DFT results

r2SCAN run on Sc3RuZn2 [P4/mmm], (100) surface, ending in RuZn2 over 3 Sc finished: work function = 4.09 eV
r2SCAN run on γ-SrRh2As2 (001), outermost layer half a layer of Sr, subsurface As finished: work function = 1.61 eV
r2SCAN run on Dy2CuGe6 (100) [Amm2], outermost layer CuGe4, subsurface Dy2Ge2 finished: work function = 4.89 eV
r2SCAN run on LaAg2Si2 (001) [I4/mmm], outermost layer half a layer of Ag, subsurface Si finished: work function = 3.65 eV
r²SCAN+rVV10 run on Mo3Te2Se2S2 (0001) [P3m1], outermost layer Se, subsurface Mo, Se and Te finished: work function = 4.69 eV
r2SCAN run on BaMg12 (101) [I4/mmm], outermost layer Mg, subsurface BaMg4 finished: work function = 3.31 eV
r2SCAN run on PuRh2Si2 (001) [I4/mmm], outermost layer Si, subsurface 2 Rh finished: work function = 4.66 eV
r2SCAN run on ScCo3C (110) [Pm-3m], outermost layer ScCoC, subsurface 2 Co finished: work function = 3.24 eV